Calculated properties

B2 PdMn, -2% (110) biaxial strain
functional: DFT-r2SCAN
remark: not the ground state
calculated density: 9.063 g/cm3
avg. NN distance r_NN: 2.640 Å
minimum first-shell coordination distance d_min of Pd: 2.640 Å
longest center-to-vertex distance in the Pd coordination polyhedron: 2.717 Å
perpendicular strain ε_⊥ along the (110) normal: 2.275 %

SeAt [P-1, #2]
functional: HISS+SOC
theoretical minimum vertical band gap: 1.839 eV